| crystal | functional | remark | result |
|---|---|---|---|
| TaVO$_{5}$(100) covered by Co$_{2}$Si(100) | r2SCAN+rVV10 | this method failed a lab check: work of separation | separation work 1.18 J/m² |
| SnO(001)/Sr$_{2}$Nb$_{2}$O$_{7}$(010) junction | r2SCAN+rVV10 with HSE06 band edges | - | E$_{v}$(film) - E$_{v}$(substrate) 3.38 eV; E$_{c}$(film) - E$_{c}$(substrate) -0.43 eV |